ZrTaC2 (C2/m, monoclinic), (0 1 0) slab, 8.0 Å thick layer | GGA-PBEsol | surface energy γ 3.5 J/m^2
Mo2Se3Te (P2/m, monoclinic) | HSE06+D3 | a 5.735 angstrom | b 3.318 angstrom | lattice parameter c 13.43 angstrom | ρ_calc 7.231 g/cm³ | ⟨dNN⟩ 2.536 angstrom | conventional-cell β 90.92 degrees
MgAu6Ag (P-6m2, hexagonal) | r2SCAN+SOC | near-Fermi-level density of states (DOS, window half-width ≈ 0.4 eV) 0.302 states/eV per atom
Ba2SeTe (Pmmn, orthorhombic), (0 0 1) slab, 9.6 Å thick layer | GGA-PBEsol | theoretical Eg 1.4 eV
NbFe2In (Fm-3m, cubic), (1 1 0) slab, 8.6 Å thick layer | MS-PBEl | net magnetization 0.9 μ_B/atom
Ti3Ru2 (P4/mmm, tetragonal), (1 0 1) slab, 9.0 Å thick layer | LDA | near-Fermi-level density of states (DOS, window half-width ≈ 0.2 eV) 0.864 states/eV per atom
orthorhombic KIO2F2 (Pca21), iridium at the iodine position, 1/4 substitution | HSE (remark: doubtful) | theoretical widest band gap in the vicinity of the Fermi level 1.697 eV
SrPb2SnO (P4/mmm, tetragonal) | LDA | average volume per atom 24 Å³/atom